Calculated properties

| Compound | Space group | Method | Density [g/cm³] | Energy above competing phases [meV/atom] | Cohesive energy [eV/atom] |
|---|---|---|---|---|---|
| SrSn₃O₇ | #2 | r2SCAN | 6.35 | 132 | 4.88 |